{"formula": "BaLa2TiO6", "sg": "R32", "case": "at 4 GPa", "xc": "PW91", "volume [Å^3/atom]": 17.2}
{"formula": "AsClMg2", "sg": "R3m", "xc": "PBE+D3(BJ)", "minimum optical phonon frequency ω_min at the Γ point (imaginary modes negative) [cm-1]": 60.08}
{"formula": "Mn2NF", "sg": "R-3m", "xc": "HSEsol", "remark": "not the ground state", "net magnetization [μ_B/atom]": 2.12}
{"formula": "O9Pb3Ti2Zr", "sg": "P4mm", "case": "(001) plane strained biaxially by +1%", "xc": "DFT (PBEsol)", "a [angstrom]": 3.993, "unit-cell edge length c [angstrom]": 12.39, "density ρ [g/cm³]": 8.010, "average nearest-neighbor distance [angstrom]": 2.053, "minimum first-shell distance around Ti [angstrom]": 1.773, "largest Ti–ligand distance in the first coordination shell [angstrom]": 2.010}
{"formula": "ordered Hf0.25Zr0.25Ti0.5Si2", "sg": "Cm", "case": "+2.4% (001) biaxial strain, out-of-plane dimension fixed", "xc": "PET-OMAD-S (machine-learned potential)", "ΔE vs. the undeformed cell [meV per atom]": 17.71, "average of the two in-plane principal stresses (tension taken as positive) [GPa]": 7.460}
{"formula": "ordered WZrSe3.5Te0.5", "sg": "P3m1", "case": "in the W2Mo2Se7Te lattice", "xc": "rev-vdW-DF2", "electronic density of states near the Fermi level (within about 0.4 eV) [states/eV per atom]": 0.459}
{"formula": "ordered GaAs0.5Sb0.5", "sg": "P3m1", "case": "in the In2AsSb lattice", "xc": "r2SCAN meta-GGA", "average nearest-neighbor distance [angstrom]": 2.687, "mean bond length between the Ga site and its 4 nearest neighbours [angstrom]": 2.746}
{"formula": "BiNi2SbY2", "sg": "R3m", "xc": "PET-OMat-S (machine-learned potential)", "K0 [GPa]": 83}